DFT results

Formula	Space group	System	Method	Remark	Result
gas-phase dissociative electron attachment e⁻ + Si(allyl)H3 → Si(allyl)H2 + H⁻	-	-	CCSD(T)//ωB97X-D3(BJ)	not checked against measurements	minimum energy thermochemically required for the reaction at 0 K 3.30 eV
amorphous Al2O3 film surface with an areal OH density of 7.2/nm²	-	reaction [C6H4N3]* + MoO2Cl2 → Cl* + [C6H4N3]MoO2Cl at a full inhibitor layer of benzotriazole (bound by benzotriazole + OH* → C6H4N3* + H2O; 3.6 per nm²), supercell area of 1.11 nm²	r²SCAN+rVV10	not checked against measurements; from a constrained structure, not a true saddle; one patch of a glass that a learned potential made; the slab has a lower form; the top may be a constrained point on the way into the layer	apparent barrier (transition state vs. separated reactants) 1.50 eV; activation barrier from the adsorbed state 2.00 eV
splitting of chemisorbed TiCl4 into adsorbed TiCl3 and a chlorine adatom on Si-terminated C54-type TiSi2(111)	-	-	RPBE//rev-vdW-DF2	the reactant is unbound in this method, so this means little; the top lies below the separated reactants or products	activation barrier relative to the adsorbed reactant -0.05 eV
InGaZnO4 in the amorphous phase	-	O atom (bonded to 1 In and 2 Ga; 3.31 Å from the defect) at an O vacancy holding one H (charge -1; as H on metal; the missing O was bonded to 3 In and 1 Ga; nearest metals Ga at 2.0 Å, Ga at 2.2 Å, In at 2.3 Å, In at 2.3 Å and In at 2.9 Å)	r²SCAN	not checked against measurements; a learned potential made the glass; metals trap two of the electrons, and in HSE06 such forms are almost never as stable as charge +1; includes a lasting rearrangement of the glass; without the cell's charged background, about 0.2 eV higher per unit of positive charge; with the core hole its sign may differ	initial-state ΔBE(O 1s) vs. the O mean in the defect-free film -0.04 eV; initial-state oxygen 1s core-electron binding energy minus that of the same atom without the defect -0.18 eV
[Ga(C2F3O2)(H2O)5]²⁺ dissolved in water	-	octahedral, singlet, ligand bound by 1 carboxyl O; ligand, in any protonation state: trifluoroacetate	ωB97M-V/SMD//B3LYP-D4 with no outer waters	-	IAO net charge q(Ga) 1.41 e; intrinsic atomic orbital charge on the trifluoroacetate ligand -0.59 e; mean q_IAO per H₂O ligand 0.24 e; IAO charge on the most positive H 0.458 e
gas-phase dissociation TaCl3(NMe2) → TaCl2(NMe2) + Cl	-	-	PBE0-D3(BJ)//ωB97X-D3(BJ)	not checked against measurements; a ground state's spin is unsure	bond dissociation energy at 0 K 4.67 eV
clean molybdenum (110) surface	-	HfCl4 adsorbed on a full inhibitor layer of trimethoxy(propyl)silane (bound by Si(nPr)(OMe)3 → SiC5H13O2* + CH2O* + ½ H2; 2.0 per nm²), less one molecule per cell,, supercell area of 1.54 nm²	transition-state theory on optB88-vdW//r²SCAN+rVV10	not checked against measurements; it binds more strongly between the inhibitors; with estimated vibrations	Arrhenius activation energy of molecular desorption at 250 °C 2.32 eV; base-10 logarithm of the rate constant for desorption of the intact molecule in s⁻¹ at 150 °C -10.5; base-10 logarithm of the rate constant for desorption of the intact molecule in s⁻¹ at 250 °C -5.2; base-10 logarithm of the rate constant for desorption of the intact molecule in s⁻¹ at 350 °C -1.7
bixbyite In2O3	#206	migration of the boron interstitial, path: the lowest for long-range travel, charge +3	r²SCAN	a rival form or path lies close; not checked against measurements	activation volume for migration (positive when the barrier increases with pressure) -1.8 Å3; lowest slope of migration energy vs. tensile biaxial strain in the (001) plane among hop orientations -81 meV/%; maximum ∂Em/∂ε_biax over orientations, (001) plane, tensile strain positive 85 meV/%; min. dE_m/dε over orientations (uniaxial stress ∥ [110], tensile ε > 0) -48 meV/%; highest change in migration barrier per unit tensile strain over all orientations, uniaxial stress along [110] 105 meV/%